Calculated properties

| formula | symmetry | system | theory | calculated band gap [eV] | experiment |
|---|---|---|---|---|---|
| Rh₆Sc₅Zr | Cmmm | (010) face, 6.7 Å film | HSE06 hybrid DFT | 0.00 | - |
| CsF₅KMoO | Imm2 | - | RS-DDH | 6.30 | - |
| InSSb | Cm | freestanding sheet, 1 layer | DFT (PBEsol) | 1.26 | - |
| Al2BAs3 | Imm2 | - | HISS+SOC | 1.68 | - |
| SrCa2Te3 | Immm | (010) surface, 16.1 Å film | r2SCAN meta-GGA | 2.15 | - |
| Br₅InNa₄ | I4/m | (100) face, 4.8 Å film | DFT (PBEsol) | 1.95 | - |
| Cl₄CuLi₃ | R3m | (11-20) face, 5.7 Å film | r2SCAN meta-GGA | 3.07 | - |
| Au₃CoFeNi | Pm | - | r2SCAN meta-GGA | 0.00 | - |
| As₂IrLa | - | slab cut parallel to the (11-20) plane, about 10 Å thick (on the ordered crystal's own axes) | HSE06 hybrid DFT | 0.00 | - |
| AlSnTe | C2/m | - | r2SCAN+D3(BJ) | 0.24 | - |
| ordered Hf₀.₅Zr₀.₃₇₅Ti₀.₁₂₅ | Pmn2₁ | - | HSE06 hybrid DFT | 0.00 | - |
| ILaTl | P-3m1 | freestanding sheet, 1 layer | HSEsol | 0.70 | - |
| Cd₂HgS₃ | Cmc2₁ | (100) face, 6.2 Å film | DFT (PBEsol) | 1.64 | - |
| LaO₄Ta | I4₁/a | (001) face, 11.5 Å film | DFT (PBEsol) | 4.19 | - |
| PdSn₂SrZn | - | slab cut parallel to the (100) plane, about 9 Å thick (on the ordered crystal's own axes), with Au for the outermost Pd | DFT-LDA | 0.00 | - |
| AgCdCuSiTe₄ | C2 | - | HSEsol | 1.09 | - |
| Ca₂Ga₂Sr | P4/mbm | - | v2-sregTM | 0.00 | - |
| BaPtSi₃ | I4mm | (100) face, 6.6 Å film | DFT (PBEsol) | 0.00 | bulk BaPtSi3 (BaNiSn3 type, I4mm): band gap 0 eV (a metal, no gap) |
| MoO₂ | - | slab cut parallel to the (110) plane, about 10 Å thick, with Se for the outermost O | HISS | 0.00 | - |
| ZrS2I2 | C2/m | sheet, 2 layers | HISS+SOC | 2.57 | - |
| BGa₃InP₅ | Cm | - | HSE06 hybrid DFT | 0.88 | - |
| BaSn₂Te₃ | P-1 | (010) face, 7.0 Å film | HSE06 hybrid DFT | 0.83 | - |
| Al₈AsN₂P₄Sb | Fmm2 | - | TASK | 0.91 | - |
| CoNi₂Pt₃ | C2/m | (100) face, 12.9 Å film | HSE06 hybrid DFT | 0.00 | - |